bare Mo(110) surface, reaction SiMe3(NHSiMe3) → C6H18NSi2* + H* (by C-H scission; SiMe3(NHSiMe3) = hexamethyldisilazane), lateral cell area 1.12 nm², under 10 Pa of gas
functional: transition-state theory on r²SCAN+rVV10
remark: this method missed its lab check on sticking probabilities; assumes that the H is carried off; with estimated vibrations
lg(r_net / s⁻¹) per site, competing pathways excluded, T = 150 °C: 4.3
lg(r_net / s⁻¹) per site, competing pathways excluded, T = 250 °C: 4.2
lg(r_net / s⁻¹) per site, competing pathways excluded, T = 350 °C: 3.7
lg(r_net / s⁻¹) per site, competing pathways excluded, T = 450 °C: 3.1

one additional Al atom in a densified amorphous SiO₂ network, q = 0, mean over supercells
functional: DD-PBE0 on r²SCAN geometries
remark: not checked against measurements; the glass is a bond-switching model
energy barrier to migrate 10 Å from the most stable site: 2.88 eV